Formula & Space group & Case & Theory & Remark & Result \\
\hline
HfTa3CN3 & Pm-3m, No. 221 & - & r2SCAN+rVV10 & - & density of electronic states g(E) within roughly 0.2 eV on either side of the Fermi level 0.387 states/eV per atom \\
Ba2AgCu & R3m & -2% biaxial strain in the (11-20) plane & r²SCAN & - & density of electronic states g(E) within roughly 0.2 eV on either side of the Fermi level 0.688 states/eV per atom; average v_F 3.674 10⁵ m/s; elastic strain energy 3.147 meV per atom; average in-plane stress (σ_xx + σ_yy)/2 (tensile > 0) -0.647 GPa \\
hexagonal MgB2 & - & uniaxial strain ∥ [11-20]: -1.5% & TPSS & - & density of electronic states g(E) within roughly 0.2 eV on either side of the Fermi level 0.228 states/eV per atom; average v_F 8.340 10⁵ m/s \\
WRuCu2 & Ama2, No. 40 & - & mTASK & doubtful & density of electronic states g(E) within roughly 0.2 eV on either side of the Fermi level 0.594 states/eV per atom \\
AgCu8 & I4/mmm, No. 139 & - & LDA & - & density of electronic states g(E) within roughly 0.2 eV on either side of the Fermi level 0.299 states/eV per atom \\
YRu2GeSi & I4mm & +1% biaxial strain in the (001) plane & optB86b-vdW & doubtful: the average over energy may be far from the value at the Fermi level itself, and can even change the other way & density of electronic states g(E) within roughly 0.2 eV on either side of the Fermi level 0.503 states/eV per atom \\
FeAu5 & Cmmm, No. 65 & - & WC & - & density of electronic states g(E) within roughly 0.2 eV on either side of the Fermi level 0.835 states/eV per atom; spin polarisation in the vicinity of the Fermi level -65.28 %; highest spin magnetic moment among all atomic sites 3.177 Bohr magnetons \\
W3Ta & Pm-3n, No. 223 & - & HSE06 & - & density of electronic states g(E) within roughly 0.2 eV on either side of the Fermi level 0.540 states/eV per atom \\
Ir2CuZn & P4mm, No. 99 & - & OFR2 & - & density of electronic states g(E) within roughly 0.2 eV on either side of the Fermi level 0.722 states/eV per atom; average v_F 3.610 10⁵ m/s \\
Ti2VMoC4 & P2/m, No. 10 & - & HSE06 & - & density of electronic states g(E) within roughly 0.2 eV on either side of the Fermi level 0.310 states/eV per atom \\
IrRh7 & Fm-3m, No. 225 & - & LDA & - & density of electronic states g(E) within roughly 0.2 eV on either side of the Fermi level 1.250 states/eV per atom \\
rock-salt InSe & Fm-3m & +2.25% biaxial strain in the (001) plane & r²SCAN & - & density of electronic states g(E) within roughly 0.2 eV on either side of the Fermi level 0.437 states/eV per atom; average v_F 8.673 10⁵ m/s \\